Calculated properties

When LiLa2AgO2Se2 (P-4m2) is calculated with B1WC, the computed electronic band gap is 2.92 eV.